Relaxed structures from a DFT study of Mn on Ge's site at the 30° Shockley partial in Ge (Fd-3m)

They can include metastable forms and reference structures, such as a clean host or a free molecule. Learned potentials proposed many of the starting structures, and made any amorphous part.

The defect in the dipole's cell (Ge575Mn, charge -2, net moment 4.9 μB), relaxed in r2SCAN:
576
Lattice="21.4749 -19.7064 0.976 20.3655 19.7064 -0.8394 0 0 16.0607" pbc="T T T"
Ge 12.515 9.419 -0.333
Ge 28.768 10.248 -0.288
Ge 17.226 6.143 -0.156
Ge 26.5 6.959 -0.193
Ge 26.469 9.406 -0.2
Ge 14.854 10.234 -0.209
Ge 14.881 12.705 -0.187
Ge 17.28 3.685 -0.085
Ge 24.261 3.683 -0.064
Ge 24.193 6.138 -0.133
Ge 19.548 6.957 -0.128
Ge 19.527 9.416 -0.144
Ge 21.847 10.234 -0.142
Ge 21.853 12.693 -0.113
Ge 17.22 13.518 -0.121
Ge 24.168 13.516 -0.144
Ge 24.205 15.972 -0.076
Ge 21.956 2.867 -0.045
Ge 17.281 15.98 -0.043
Ge 19.621 16.81 -0.021
Ge 19.756 -0.413 0.093
Ge 15.202 0.403 0.079
Ge 22.055 0.411 0.073
Ge 12.937 -0.432 0.16
Ge 12.971 -2.903 0.289
Ge 26.903 -2.832 0.282
Ge 29.33 -6.946 0.429
Ge 10.746 -6.305 0.456
Ge 31.668 -6.092 0.531
Ge 10.742 -3.898 0.458
Ge 31.668 -3.599 0.47
Ge 8.41 -7.028 0.58
Ge 6.143 -2.896 0.701
Ge 34.039 -2.835 0.884
Ge 6.202 -0.411 0.876
Ge 3.946 0.429 0.973
Ge 41.292 -0.424 1.107
Ge 39.007 0.417 1.167
Ge 4.228 2.888 1.194
Ge 34.257 -0.384 1.344
Ge 6.597 3.687 1.275
Ge 6.645 6.154 1.366
Ge 34.521 3.754 1.475
Ge 34.563 6.195 1.52
Ge 32.198 2.982 1.649
Ge 8.995 6.94 1.581
Ge 29.934 6.973 1.642
Ge 11.347 10.267 1.646
Ge 29.935 9.418 1.68
Ge 9.6 -0.654 1.795
Ge 11.436 2.808 1.758
Ge 13.755 3.667 1.841
Ge 27.654 3.665 1.849
Ge 13.712 6.133 1.753
Ge 27.638 6.118 1.816
Ge 16.04 6.957 1.835
Ge 16.03 9.421 1.813
Ge 25.313 10.229 1.817
Ge 25.312 12.678 1.843
Ge 18.461 2.863 1.946
Ge 20.714 6.137 1.89
Ge 23.027 6.954 1.875
Ge 23.002 9.409 1.862
Ge 18.359 10.237 1.86
Ge 18.375 12.699 1.89
Ge 20.701 13.519 1.904
Ge 25.565 0.429 2.022
Ge 25.377 2.887 1.989
Ge 20.773 3.68 1.951
Ge 20.753 15.978 1.979
Ge 23.075 16.81 1.956
Ge 30.111 -0.473 2.057
Ge 16.291 -0.422 2.14
Ge 23.269 -0.412 2.066
Ge 11.75 0.381 2.141
Ge 18.591 0.408 2.098
Ge 18.76 -16.817 2.182
Ge 21.082 -15.986 2.163
Ge 21.133 -13.527 2.24
Ge 21.074 -3.689 2.211
Ge 16.422 -2.879 2.228
Ge 23.385 -2.867 2.216
Ge 16.508 -12.696 2.294
Ge 23.459 -12.708 2.259
Ge 16.518 -10.244 2.325
Ge 23.478 -10.247 2.292
Ge 18.83 -9.423 2.287
Ge 25.807 -9.433 2.343
Ge 18.813 -6.967 2.277
Ge 25.799 -6.97 2.324
Ge 14.169 -6.171 2.345
Ge 21.126 -6.146 2.267
Ge 14.129 -3.716 2.293
Ge 28.094 -3.684 2.327
Ge 11.884 -9.473 2.446
Ge 28.126 -6.148 2.41
Ge 9.583 -3.011 2.433
Ge 30.431 -2.87 2.442
Ge 32.233 0.637 2.359
Ge 30.492 -10.28 2.512
Ge 11.878 -7.032 2.475
Ge 32.844 -6.954 2.577
Ge 7.255 -6.22 2.607
Ge 7.278 -3.781 2.653
Ge 35.192 -6.164 2.787
Ge 7.576 0.375 2.799
Ge 35.241 -3.697 2.871
Ge 37.609 -2.895 2.95
Ge 2.83 -0.424 2.974
Ge 0.545 0.417 3.035
Ge 37.892 -0.435 3.169
Ge 35.634 0.398 3.264
Ge 7.798 2.825 3.262
Ge 35.68 2.885 3.425
Ge 10.174 6.078 3.625
Ge 33.413 7 3.551
Ge 10.168 3.582 3.69
Ge 31.063 3.864 3.65
Ge 31.076 6.273 3.666
Ge 12.51 6.936 3.732
Ge 12.515 9.42 3.684
Ge 28.785 10.225 3.721
Ge 26.497 6.979 3.816
Ge 26.468 9.424 3.819
Ge 14.852 10.24 3.808
Ge 14.874 12.712 3.834
Ge 14.951 2.851 3.893
Ge 28.817 2.899 3.856
Ge 17.272 3.677 3.934
Ge 17.217 6.138 3.861
Ge 24.193 6.142 3.886
Ge 19.54 6.955 3.888
Ge 19.525 9.415 3.87
Ge 21.845 10.236 3.871
Ge 21.859 12.695 3.899
Ge 17.214 13.519 3.901
Ge 24.178 13.518 3.868
Ge 24.226 15.976 3.933
Ge 28.91 0.425 3.998
Ge 21.921 2.863 3.988
Ge 24.208 3.686 3.971
Ge 17.269 15.981 3.983
Ge 19.606 16.81 4.002
Ge 19.799 -0.415 4.095
Ge 26.644 -0.41 4.084
Ge 15.076 0.398 4.128
Ge 22.097 0.408 4.071
Ge 22.216 -16.817 4.162
Ge 17.62 -15.983 4.21
Ge 24.555 -15.988 4.187
Ge 17.596 -3.698 4.235
Ge 24.565 -3.693 4.247
Ge 19.898 -2.871 4.208
Ge 12.768 -0.46 4.239
Ge 17.66 -13.526 4.281
Ge 24.616 -13.527 4.269
Ge 19.977 -12.703 4.256
Ge 26.956 -12.716 4.339
Ge 19.989 -10.245 4.29
Ge 15.359 -9.428 4.343
Ge 22.309 -9.426 4.296
Ge 15.343 -6.978 4.339
Ge 22.293 -6.968 4.285
Ge 17.649 -6.152 4.286
Ge 24.615 -6.152 4.315
Ge 12.972 -2.907 4.311
Ge 26.879 -2.859 4.29
Ge 13.06 -10.274 4.421
Ge 26.984 -10.246 4.365
Ge 29.335 -6.952 4.444
Ge 29.324 -9.434 4.492
Ge 10.698 -6.178 4.48
Ge 10.684 -3.715 4.49
Ge 31.701 -3.632 4.5
Ge 8.406 -7.032 4.594
Ge 31.68 -6.115 4.556
Ge 6.186 -2.925 4.705
Ge 6.4 -0.459 4.821
Ge 34.082 -2.861 4.884
Ge 4.099 0.409 4.937
Ge 32.311 0.639 4.922
Ge 34.448 -0.424 5.249
Ge 41.226 -0.424 5.168
Ge 38.941 0.415 5.24
Ge 4.255 2.878 5.196
Ge 6.614 3.678 5.269
Ge 6.655 6.148 5.37
Ge 34.572 3.774 5.457
Ge 34.583 6.211 5.533
Ge 32.272 2.996 5.564
Ge 9.001 6.937 5.592
Ge 29.946 7.005 5.72
Ge 29.937 9.443 5.727
Ge 11.348 10.262 5.667
Ge 11.403 2.79 5.786
Ge 13.7 6.119 5.772
Ge 27.65 6.153 5.817
Ge 16.027 9.415 5.825
Ge 25.306 10.234 5.835
Ge 30.263 -0.363 5.927
Ge 13.736 3.648 5.861
Ge 27.703 3.697 5.881
Ge 20.711 6.139 5.904
Ge 16.031 6.949 5.851
Ge 23.023 6.959 5.889
Ge 22.997 9.412 5.877
Ge 18.358 10.232 5.874
Ge 18.381 12.694 5.901
Ge 25.304 12.681 5.866
Ge 20.706 13.519 5.915
Ge 18.451 2.862 5.968
Ge 25.407 2.872 5.967
Ge 20.754 3.682 5.979
Ge 20.764 15.978 5.985
Ge 23.087 16.814 5.96
Ge 16.328 -0.424 6.105
Ge 23.228 -0.415 6.117
Ge 18.617 0.408 6.081
Ge 25.518 0.414 6.09
Ge 18.745 -16.816 6.202
Ge 21.071 -15.984 6.183
Ge 21.068 -3.69 6.23
Ge 16.427 -2.88 6.234
Ge 23.379 -2.87 6.235
Ge 21.127 -13.525 6.258
Ge 16.523 -12.686 6.305
Ge 23.455 -12.702 6.276
Ge 16.522 -10.237 6.34
Ge 23.479 -10.24 6.308
Ge 18.833 -9.419 6.304
Ge 18.811 -6.965 6.298
Ge 25.808 -6.958 6.338
Ge 21.124 -6.146 6.286
Ge 14.136 -3.718 6.315
Ge 28.106 -3.658 6.334
Ge 11.578 0.356 6.265
Ge 11.891 -9.47 6.434
Ge 25.811 -9.424 6.36
Ge 11.884 -7.033 6.438
Ge 14.177 -6.172 6.353
Ge 28.14 -6.13 6.419
Ge 30.441 -2.799 6.406
Ge 30.494 -10.284 6.528
Ge 32.842 -6.962 6.605
Ge 7.247 -6.226 6.626
Ge 9.549 -3 6.582
Ge 7.255 -3.789 6.7
Ge 35.185 -6.162 6.814
Ge 35.23 -3.691 6.909
Ge 2.899 -0.42 6.93
Ge 7.391 0.412 6.924
Ge 37.589 -2.887 6.978
Ge 0.614 0.419 7.002
Ge 37.744 -0.416 7.234
Ge 9.53 -0.648 7.258
Ge 35.443 0.447 7.348
Ge 7.763 2.846 7.297
Ge 35.648 2.915 7.453
Ge 10.165 6.081 7.645
Ge 33.425 7.007 7.568
Ge 10.152 3.588 7.714
Ge 31.153 3.696 7.668
Ge 31.131 6.159 7.683
Ge 12.505 6.931 7.749
Ge 12.518 9.412 7.699
Ge 28.769 10.25 7.74
Ge 26.493 6.964 7.832
Ge 26.467 9.414 7.827
Ge 14.855 10.233 7.822
Ge 14.884 12.703 7.844
Ge 14.96 2.851 7.907
Ge 28.863 2.897 7.877
Ge 17.222 6.143 7.875
Ge 24.187 6.141 7.898
Ge 19.542 6.96 7.903
Ge 19.523 9.419 7.887
Ge 21.842 10.239 7.888
Ge 21.851 12.697 7.917
Ge 17.223 13.517 7.909
Ge 24.164 13.527 7.884
Ge 29.078 0.449 7.959
Ge 21.942 2.863 7.991
Ge 17.27 3.685 7.952
Ge 24.246 3.686 7.968
Ge 17.285 15.978 7.987
Ge 24.204 15.98 7.953
Ge 19.624 16.81 8.009
Ge 19.751 -0.415 8.125
Ge 26.768 -0.403 8.07
Ge 15.203 0.402 8.111
Ge 22.05 0.407 8.105
Ge 22.234 -16.815 8.165
Ge 17.608 -15.984 8.232
Ge 24.571 -15.989 8.188
Ge 19.892 -2.87 8.226
Ge 12.937 -0.433 8.191
Ge 17.656 -13.525 8.301
Ge 24.623 -13.527 8.276
Ge 19.975 -12.703 8.275
Ge 26.964 -12.722 8.348
Ge 19.992 -10.244 8.307
Ge 22.313 -9.423 8.313
Ge 22.3 -6.963 8.299
Ge 17.639 -6.149 8.304
Ge 24.623 -6.144 8.329
Ge 17.589 -3.693 8.252
Ge 24.572 -3.683 8.262
Ge 12.971 -2.903 8.32
Ge 26.895 -2.857 8.304
Ge 13.046 -10.251 8.44
Ge 26.987 -10.249 8.377
Ge 15.357 -9.431 8.36
Ge 15.334 -6.98 8.358
Ge 29.324 -9.431 8.505
Ge 29.33 -6.946 8.459
Ge 10.746 -6.305 8.486
Ge 10.741 -3.898 8.488
Ge 31.669 -3.59 8.503
Ge 8.409 -7.025 8.608
Ge 31.666 -6.089 8.565
Ge 6.143 -2.895 8.73
Ge 34.044 -2.836 8.914
Ge 6.202 -0.41 8.905
Ge 3.946 0.429 9.003
Ge 41.297 -0.425 9.136
Ge 39.014 0.417 9.195
Ge 4.229 2.887 9.224
Ge 6.597 3.687 9.305
Ge 34.265 -0.386 9.369
Ge 6.645 6.154 9.396
Ge 34.561 3.765 9.507
Ge 34.58 6.205 9.557
Ge 8.995 6.939 9.611
Ge 32.257 2.996 9.725
Ge 29.955 7.009 9.693
Ge 29.94 9.447 9.717
Ge 11.349 10.263 9.674
Ge 9.6 -0.653 9.825
Ge 11.434 2.806 9.789
Ge 13.712 6.131 9.784
Ge 27.661 6.16 9.828
Ge 16.029 9.421 9.844
Ge 25.306 10.247 9.836
Ge 13.752 3.666 9.875
Ge 27.721 3.704 9.891
Ge 20.711 6.139 9.918
Ge 16.039 6.957 9.867
Ge 23.023 6.958 9.905
Ge 23 9.413 9.889
Ge 18.358 10.238 9.892
Ge 18.376 12.7 9.921
Ge 25.309 12.691 9.867
Ge 20.701 13.521 9.936
Ge 18.46 2.863 9.979
Ge 25.424 2.877 9.976
Ge 20.772 3.682 9.987
Ge 20.754 15.979 10.01
Ge 23.076 16.812 9.988
Ge 23.265 -0.409 10.102
Ge 30.085 -0.381 10.067
Ge 18.594 0.409 10.133
Ge 25.566 0.419 10.066
Ge 18.773 -16.816 10.203
Ge 21.091 -15.984 10.188
Ge 21.075 -3.685 10.243
Ge 23.387 -2.865 10.25
Ge 16.293 -0.42 10.172
Ge 11.75 0.381 10.172
Ge 21.136 -13.525 10.27
Ge 16.521 -12.688 10.326
Ge 23.462 -12.706 10.288
Ge 23.481 -10.244 10.323
Ge 18.835 -9.418 10.318
Ge 18.815 -6.963 10.308
Ge 21.128 -6.142 10.299
Ge 14.131 -3.713 10.324
Ge 16.424 -2.876 10.259
Ge 16.524 -10.238 10.356
Ge 25.81 -9.429 10.373
Ge 25.801 -6.964 10.355
Ge 14.173 -6.167 10.376
Ge 28.13 -6.14 10.439
Ge 28.089 -3.673 10.358
Ge 30.408 -2.812 10.438
Ge 32.245 0.64 10.378
Ge 30.492 -10.28 10.542
Ge 11.893 -9.462 10.48
Ge 11.881 -7.024 10.506
Ge 9.583 -3.01 10.463
Ge 32.846 -6.959 10.603
Ge 7.255 -6.216 10.637
Ge 7.278 -3.778 10.683
Ge 35.194 -6.166 10.815
Ge 7.575 0.375 10.83
Ge 35.244 -3.699 10.901
Ge 37.613 -2.897 10.979
Ge 2.83 -0.422 11.006
Ge 0.545 0.418 11.066
Ge 37.899 -0.439 11.196
Ge 35.644 0.398 11.289
Ge 7.797 2.824 11.294
Ge 35.722 2.883 11.446
Ge 33.424 7.009 11.585
Ge 10.168 3.581 11.721
Ge 31.103 3.878 11.7
Ge 10.174 6.077 11.655
Ge 31.088 6.287 11.712
Ge 12.516 9.419 11.714
Ge 12.51 6.935 11.762
Ge 26.489 7.011 11.824
Ge 26.466 9.449 11.828
Ge 14.852 10.24 11.839
Ge 28.787 10.239 11.757
Ge 14.952 2.852 11.924
Ge 28.856 2.928 11.91
Ge 17.219 6.138 11.891
Ge 24.199 6.145 11.906
Ge 19.541 6.956 11.919
Ge 19.525 9.416 11.9
Ge 21.845 10.237 11.902
Ge 14.874 12.712 11.865
Ge 21.86 12.696 11.929
Ge 17.214 13.519 11.933
Ge 24.178 13.518 11.899
Ge 21.961 2.869 12.002
Ge 17.274 3.677 11.965
Ge 24.266 3.689 11.99
Ge 17.269 15.981 12.015
Ge 24.226 15.976 11.964
Ge 19.606 16.81 12.033
Ge 19.81 -0.408 12.129
Ge 26.658 -0.395 12.131
Ge 22.111 0.415 12.113
Ge 28.922 0.45 12.059
Ge 22.215 -16.816 12.193
Ge 17.649 -15.98 12.233
Ge 24.555 -15.988 12.218
Ge 19.904 -2.865 12.24
Ge 15.077 0.4 12.159
Ge 17.669 -13.522 12.313
Ge 24.616 -13.526 12.3
Ge 19.984 -12.699 12.288
Ge 19.994 -10.24 12.321
Ge 22.313 -9.421 12.327
Ge 22.297 -6.962 12.316
Ge 17.653 -6.147 12.318
Ge 24.619 -6.145 12.347
Ge 17.601 -3.693 12.265
Ge 24.57 -3.685 12.282
Ge 12.974 -2.905 12.342
Ge 26.884 -2.847 12.327
Ge 12.769 -0.458 12.269
Ge 26.956 -12.715 12.369
Ge 26.985 -10.244 12.395
Ge 15.365 -9.422 12.374
Ge 15.347 -6.972 12.37
Ge 13.067 -10.266 12.455
Ge 29.324 -9.43 12.521
Ge 29.336 -6.945 12.474
Ge 10.7 -6.173 12.511
Ge 10.685 -3.71 12.521
Ge 31.694 -3.613 12.503
Ge 8.407 -7.022 12.626
Ge 31.68 -6.103 12.569
Ge 6.186 -2.925 12.736
Ge 34.081 -2.859 12.907
Ge 6.399 -0.459 12.852
Ge 32.317 0.629 12.941
Ge 4.098 0.409 12.969
Ge 41.225 -0.424 13.199
Ge 4.252 2.878 13.229
Ge 34.455 -0.424 13.271
Ge 38.939 0.415 13.271
Ge 6.612 3.678 13.301
Ge 6.655 6.149 13.401
Ge 34.624 3.776 13.467
Ge 32.346 2.989 13.578
Ge 34.589 6.211 13.566
Ge 9.001 6.938 13.622
Ge 11.347 10.267 13.692
Ge 11.404 2.79 13.817
Ge 13.701 6.121 13.803
Ge 27.634 6.204 13.81
Ge 29.944 7.017 13.759
Ge 29.944 9.451 13.759
Ge 13.737 3.649 13.892
Ge 27.772 3.793 13.926
Ge 20.718 6.139 13.931
Ge 16.033 6.949 13.882
Ge 23.031 6.955 13.918
Ge 16.028 9.415 13.856
Ge 23.001 9.409 13.904
Ge 18.359 10.231 13.905
Ge 25.312 10.228 13.864
Ge 18.38 12.693 13.932
Ge 25.306 12.675 13.895
Ge 20.707 13.517 13.946
Ge 30.282 -0.372 13.982
Ge 18.469 2.864 13.99
Ge 25.478 2.908 13.999
Ge 20.778 3.682 13.997
Ge 20.763 15.977 14.017
Ge 23.088 16.81 13.993
Ge 16.331 -0.421 14.136
Ge 18.621 0.41 14.112
Ge 25.557 0.447 14.144
Ge 18.748 -16.817 14.237
Ge 21.073 -15.984 14.217
Ge 23.262 -0.396 14.156
Ge 21.129 -13.524 14.29
Ge 16.527 -12.682 14.336
Ge 23.456 -12.7 14.308
Ge 23.48 -10.238 14.339
Ge 18.837 -9.415 14.335
Ge 18.816 -6.96 14.328
Ge 21.129 -6.139 14.318
Ge 14.139 -3.715 14.346
Ge 21.078 -3.681 14.261
Ge 16.43 -2.877 14.265
Ge 23.389 -2.856 14.27
Ge 11.578 0.356 14.295
Ge 16.527 -10.233 14.371
Ge 25.812 -9.422 14.391
Ge 25.81 -6.955 14.37
Ge 14.18 -6.168 14.384
Ge 28.108 -3.648 14.372
Ge 30.448 -2.808 14.422
Ge 11.895 -9.463 14.466
Ge 11.888 -7.027 14.469
Ge 28.141 -6.122 14.451
Ge 30.493 -10.282 14.557
Ge 32.839 -6.954 14.626
Ge 9.549 -3 14.613
Ge 7.247 -6.225 14.66
Ge 7.255 -3.788 14.732
Ge 35.183 -6.16 14.842
Ge 35.225 -3.689 14.938
Ge 37.585 -2.886 15.007
Ge 2.898 -0.422 14.962
Ge 0.612 0.418 15.035
Ge 7.391 0.412 14.955
Ge 9.53 -0.648 15.289
Ge 37.738 -0.415 15.265
Ge 7.763 2.846 15.328
Ge 35.435 0.447 15.379
Ge 35.644 2.915 15.489
Ge 31.112 3.615 15.591
Ge 33.404 6.996 15.593
Ge 10.152 3.588 15.744
Ge 10.165 6.082 15.675
Ge 31.12 6.094 15.699
Ge 12.505 6.936 15.779
Ge 14.966 2.852 15.934
Mn 28.818 2.865 15.924
Ge 26.848 -0.362 16.113
Ge 29.205 0.46 16.067
Ge 22.23 -16.816 16.201
Ge 24.568 -15.988 16.222
Ge 17.605 -15.986 16.268
Ge 17.654 -13.527 16.332
Ge 24.622 -13.527 16.308
Ge 19.973 -12.704 16.307
Ge 19.992 -10.245 16.337
Ge 22.312 -9.423 16.344
Ge 22.302 -6.962 16.329
Ge 17.64 -6.15 16.334
Ge 17.591 -3.693 16.282
Ge 24.583 -3.677 16.293
Ge 19.894 -2.869 16.256
Ge 26.963 -12.722 16.378
Ge 26.986 -10.249 16.408
Ge 15.354 -9.434 16.39
Ge 15.333 -6.982 16.388
Ge 24.626 -6.141 16.361
Ge 13.044 -10.259 16.469
Ge 29.324 -9.431 16.535
